With r²SCAN, we obtain for V4W4SnSi3 (P-43m) a magnetic moment per atom of 0.37 μB per atom.
Calculations on HfN<sub>3</sub>VZr (P3m1) with GGA-PBE (remark: doubtful) yield a ρ of 9.198 g/cm3, an average distance from each atom to its closest neighbor of 2.192 Å, a lattice parameter a of 3.166 Å, a length of lattice vector c of 7.545 Å and an average V-site bond length (6 nearest neighbors) of 2.158 Å.
With GGA-PBE, we obtain for Au<sub>10</sub>BiSn (C2) (ε_[100] = +1.6%, uniaxial) a first-shell Sn bond distance (max.) of 3.065 Å and an average strain perpendicular to the loading direction of -0.699 %.
With r²SCAN, we obtain for L12 GePt<sub>3</sub> a stiffness matrix element C44 of 59.10 GPa, a VRH Poisson's ratio of 0.395, an isotropic aggregate V<sub>P</sub> of 4.087 km/s, a polycrystalline shear wave velocity of 1.706 km/s and a Debye temperature from elastic constants of 231.6 K.
Calculations on germanium disulfide (Pa-3) with PET-OMAD-S (machine-learned potential) (remark: doubtful: it includes the strain energy of another functional's geometry) yield an energy relative to the P42/nmc phase of 283.7 meV/atom.
Calculations on NbO<sub>5</sub>Ta (Pm) with MACE-MPA-0 (machine-learned potential) (remark: doubtful) yield a volume of 14.3 A^3/atom.
Calculations on Zr2GeSiO8 (P-4m2) (-1.5% biaxial strain in the (100) plane) with GGA-PBEsol yield a computed smallest valence-to-conduction band gap at the same k-point of 4.797 eV.
With GGA-PBEsol, we obtain for HfO<sub>9</sub>Pb<sub>3</sub>Ti<sub>2</sub> (Cmmm) a volume of 12.7 A^3/atom.
Calculations on GeBiSbTe4 (I-4m2, No. 119) with PET-OMat-S (machine-learned potential) yield a volume of 33.2 A^3/atom.
Calculations on TcN (P63/mmc) (+1.2% biaxial strain in the (0001) plane) with CHGNet 0.3.0 (machine-learned potential) yield an E<sub>strained</sub> − E<sub>unstrained</sub> of 2.728 meV/atom and an average in-plane normal stress (+ tensile, − compressive) of 3.669 GPa.
Calculations on MgPbSSe (R3m) with LDA yield a computed smallest valence-to-conduction band gap at the same k-point of 1.115 eV.
Calculations on C<sub>5</sub>Hf<sub>2</sub>Mo<sub>2</sub>W (R-3m) ((0001) biaxial strain, ε = -1%) with GGA-PBEsol yield a lattice parameter a of 3.120 Å, a length of lattice vector c of 38.46 Å, a ρ of 12.18 g/cm3, an average distance from each atom to its closest neighbor of 2.194 Å, a minimum first-shell distance around C of 2.161 Å and a first-shell C bond distance (max.) of 2.269 Å.